{"compound": "RhCuGa₆", "space_group": "Cmmm", "method": "r²SCAN", "average net Bader charge per Rh atom [e]": -0.93, "average net Bader charge per Cu atom [e]": -0.20, "average net Bader charge per Ga atom [e]": 0.19}
{"compound": "Cr₂O(PO₄)", "space_group": "C2/c", "method": "r2SCAN+U", "NN P–O separation [Å]": 1.52, "NN Cr–O separation [Å]": 2.00}